Calculated properties

crystal, space group, system, method, remark, result
4-atom Pt nanocluster on W(110) with O occupying threefold hollows in a (2×1) superstructure at 50% of a monolayer, -, "most stable cluster geometry obtained, surface reaction not included", r2SCAN+rVV10, "this method missed its lab check; a larger cell may hold a lower, longer shape; rests on an intact structure that is metastable against reacting with the surface", "binding energy per atom relative to isolated adatoms (positive = bound) -0.32 eV; energy required to detach a single atom from the cluster onto the bare surface as an isolated adatom -1.82 eV; ΔE per atom relative to bulk metal 0.63 eV; E_bind per atom, free-atom reference (positive = stable) 5.48 eV; splitting energy into 2-atom + 2-atom adsorbed clusters -1.52 eV"
bare Ta(110), -, "S atom (in FS; bonded to F, and to 4 Ta of the surface) of reacted SF6 (split into FS (on Ta) and 5 × F (on Ta)), coverage 0.81 per nm²", PBEsol ΔSCF on r2SCAN+rVV10 geometries, not checked against measurements; other products may be lower, work-function-corrected S 2p3/2 binding energy shift vs. S with 6 bonded F neighbours in SF6 vapour (Φ of the adsorbate-free surface added) -11.42 eV
first transition state in the aqueous oxidation of the Si-Ge bond of SiH2(OH)-GeH3 (a cluster model of SiGe) by peracetic acid with HF, -, "3 further explicit waters, etchant at 1 mol/L, its parts already together, multistep oxidation; at this point: Si-F forms and 5 H transfers", B3LYP-D4/C-PCM, -, length of the Si–Ge bond to the leaving group 2.404 Å; absolute value of the imaginary frequency 686 cm-1; internuclear distance of the nascent Si–F bond 1.843 Å; entering group–reaction centre–leaving group angle 90 degrees
diffusion of the interstitial B in bulk L12 Al3Sc, -, -, DFT (PBEsol), not checked against measurements, activation energy for migration 1.64 eV
gas-phase adduct of Mo(OH)2F4 with H2O preceding protonolysis to Mo(OH)3F3 and HF, -, singlet state, r2SCAN-D4//ωB97X-D3(BJ), not checked against measurements, enthalpy relative to the separated reactants at 298 K -49.6 kJ mol⁻¹
amorphous HfO2 with a surface OH density of 6.7 nm⁻², -, "N atom (bonded to H and 2 C, and to Hf of the surface) of intact adsorbed HNEtMe, surface concentration Γ = 0.84 nm⁻²", HSE06 ΔSCF on r2SCAN+rVV10 geometries, "not checked against measurements; one small patch, and a learned potential made the glass", core-level N 1s binding-energy shift (relative to N bonded to H and 2 C in gaseous HNEtMe) -0.07 eV
isolated Ti adatom at the B-type step (triangular microfacet) on Ru(0001), -, -, DFT (PBEsol), -, dNN(Ru) at the step foot 2.39 Å; QTAIM charge at the foot of the step 1.10 e; unsigned Hirshfeld atomic spin moment at the foot of the step 0.00 μ_B
O interstitial in amorphous InGaZnO4, -, "at a site where it rests at charge 0 as a peroxide ion, with O bonded to Ga at 1.86 Å, and O bonded to Zn at 2.01 Å, In at 2.15 Å", HSE06 hybrid DFT, "a learned potential made the glass; not checked against measurements, and a related check on crystals missed; the RPA puts such levels lower in energy; one site in one model; includes a lasting rearrangement of the glass", (-2/0) level's depth below the conduction band minimum 1.12 eV
zircon-type ZrSiO4, -, "V_O–H_i pair, charge +1, Cs symmetry, local vibrational mode: the 2nd highest of 2, a bend or wag of H across its bond to Si, in a phonon gap", RPBE at r2SCAN's lattice, "its lab check passed, but had no case like this; the H fills the vacancy", harmonic vibrational wavenumber 745 cm-1
a-In-Ga-Zn-O (In:Ga:Zn = 2:1:1) containing an H_i defect, -, "N = 171 atoms, sample 4", r2SCAN + transition-state theory, a learned potential made the glass; not checked against measurements, isotope ratio of diffusion coefficients DH/DD at T = 100 °C 2.0; isotope ratio of diffusion coefficients DH/DD at T = 200 °C 1.8; isotope ratio of diffusion coefficients DH/DD at T = 300 °C 1.7; isotope ratio of diffusion coefficients DH/DD at T = 400 °C 1.6
"the aqueous conversion of [Sn(CH2N5)(CH3N5)(OH)] (distorted trigonal pyramidal, singlet, ligand bound by 2 ring N, protonated at ring N) to [Sn(CH2N5)(CH3N5)(OH)(H2O)] (seesaw, singlet, ligand bound by 2 ring N, protonated at ring N)", -, "balanced by liquid water; ligand, in any protonation state: 5-aminotetrazolate", r2SCAN-D4/SMD//B3LYP-D4 with no outer waters, not checked against measurements, ΔG° at 25 °C 24.3 kJ mol⁻¹
α-cristobalite SiO2(101) with 2.4 OSiMe3 and 2.4 OH per nm², -, "Ta atom (bonded to 5 F, and to O of the surface) of intact adsorbed TaF5, coverage 0.61 per nm²", PBEsol ΔSCF on r2SCAN+rVV10 geometries, "its lab check passed, but had no case like this; one of several forms of this termination; its calibration, in a metal, may not carry over; less sure, as electrons probably drifted into a level that the hole pulls down; less sure for a transition metal in a compound", "Ta 4f7/2 BE (vs. E_vac of the adsorbate-free surface, one-point calibration to experiment) 33.05 eV"
RhCl3 on Rh(100), -, -, rev-vdW-DF2, "this method missed its lab check on binding energies; a pose with a barely broken bond is lower; some starts fell apart, so it may be short-lived", "harmonic ΔG_ads at 200 °C, 10 Pa -3.69 eV; harmonic ΔG_ads at 300 °C, 10 Pa -3.39 eV; harmonic ΔG_ads at 400 °C, 10 Pa -3.10 eV"
decomposition of chemisorbed or physisorbed CH3CH(CH3)NC(CH2)NCH(CH3)CH3 to surface-bound CH3CH(CH3)NC(CH)NCH(CH3)CH3 and H on Co/Si-terminated CoSi2(110), -, -, RPBE//rev-vdW-DF2, -, activation barrier relative to the adsorbed reactant 0.78 eV
In3AlAs4, P-43m, "Ir on In's site, an ordered alloy", r2SCAN+rVV10 with HSE06 band edges, -, "zero-phonon line energy E_ZPL for capture of a hole by the defect with charge 0 0.54 eV; lattice relaxation energy for hole capture by the 0 charge state 0.17 eV; ⟨ħω⟩ (h⁺ capture, initial q = 0) 21 meV; lower-bound estimate of the Huang–Rhys parameter S for hole trapping in charge state 0 7.9; classical NMP hole-capture barrier (initial charge state 0) 0.21 eV; full width at half maximum of the emission band at 300 K for hole capture at charge 0 0.23 eV"
cation-codoped polar orthorhombic ZrO2 containing Sc (6.25% of cation sites) and W (3.12% of cation sites), -, "zero stress, one Zr29Sc2WO64 special quasirandom structure (SQS)", HSE06 hybrid DFT, -, mean static dielectric constant at fixed strain 25.7; static k value along the long a-axis at fixed strain 21.1; strain-clamped static dielectric constant εbb 27.8; clamped static relative permittivity along the polar axis c 28.2